We ran DFT-HSE06 on a Si atom (bonded to 3 N at 1.74 to 1.77 Å and 1 Se at 2.19 Å; bonded to the added Se; 6.0 Å into the amorphous Si3N4 from the other interface) at an N dangling bond (backed by two Si) with Se in place of the N (charge 0; 5.6 Å into the amorphous Si3N4 from the interface) in a stack of SiO2 on Si3N4 (remark: one small model of the interface) and found that its net charge on Si from ground-state IAO population analysis is 1.26 e.
When a Si atom (bonded to 3 N at 1.73 to 1.77 Å and 1 Si at 2.38 Å; 1.4 Å from the defect's centre; 5.7 Å into the amorphous Si3N4 from the interface at the N face (000-1) of GaN) at an N vacancy (charge +1; 5.3 Å into the amorphous Si3N4 from the interface at the N face (000-1) of GaN) in a stack of Si3N4 on the polar faces of GaN is calculated with DFT-HSE06 (remark: one small model of the interface; includes a wider rearrangement of the stack; atoms move off their sites; a bond of the stack has broken), the net charge on Si from ground-state IAO population analysis is 1.08 e.
We ran DFT-HSE06 on a Si atom (bonded to 1 F at 1.59 Å, 2 O at 1.60 to 1.62 Å and 1 Si at 2.32 Å; bonded to the added F; 1.3 Å into the amorphous SiO2 from the interface) at a Si dangling bond (backed by two O and one Si) with added F (charge 0; 1.7 Å into the amorphous SiO2 from the interface) in a stack of SiO2 on strained Si0.75Ge0.25(110) lattice-matched in plane to Si (remark: one small model of the interface) and found that its net charge on Si from ground-state IAO population analysis is 1.55 e.
We ran DFT-HSE06 on a Si atom (bonded to 2 O at 1.62 to 1.79 Å and 2 C at 1.82 to 1.83 Å; 1.7 Å from the defect's centre; 0.8 Å into the 4H-SiC from the interface) at a C vacancy (charge +2; 0.8 Å into the 4H-SiC from the interface) in a stack of 4H-SiC(11-20)/SiO2 interface structure (remark: one small model of the interface; atoms move off their sites) and found that its net charge on Si from ground-state IAO population analysis is 1.45 e.
When a Si atom (bonded to 4 N at 1.72 to 1.78 Å; 2.7 Å from the defect's centre; 3.8 Å into the amorphous Si3N4 from the interface) at an N vacancy (charge +1; 1.6 Å into the amorphous Si3N4 from the interface) in a stack of Si3N4/Si(001) interface is calculated with DFT-HSE06 (remark: one small model of the interface), the net charge on Si from ground-state IAO population analysis is 1.48 e.
When a Si atom (bonded to 1 O at 1.66 Å, 1 S at 2.12 Å and 2 Si at 2.34 to 2.35 Å; bonded to the added S; 1.2 Å into the Si from the interface) at a regular Si-Si bond with added S (charge 0; 0.9 Å into the Si from the interface) in a stack of N-incorporated SiO2 on Si(001) is calculated with DFT-HSE06 (remark: one small model of the interface), the net charge on Si from ground-state IAO population analysis is 0.72 e.
We ran DFT-HSE06 on a Si atom (bonded to 4 O at 1.56 to 1.77 Å; 2.7 Å from the defect's centre; 1.2 Å into the amorphous SiO2 from the interface) at an O vacancy (charge +2; 2.9 Å into the amorphous SiO2 from the interface) in a stack of a-Al2O3/a-SiO2 stack (remark: one small model of the interface) and found that its net charge on Si from ground-state IAO population analysis is 1.82 e.
When a Si atom (bonded to 3 O at 1.63 to 1.65 Å and 1 Si at 2.43 Å; 1.4 Å from the defect's centre; 7.1 Å into the amorphous SiO2 from the interface) at an O vacancy (charge 0; 7.6 Å into the amorphous SiO2 from the interface) in a stack of a-SiO2/ML-MoS2 is calculated with HSE06 on HSE06+D3(BJ) geometries (remark: one small model of the interface), the net charge on Si from ground-state IAO population analysis is 1.37 e.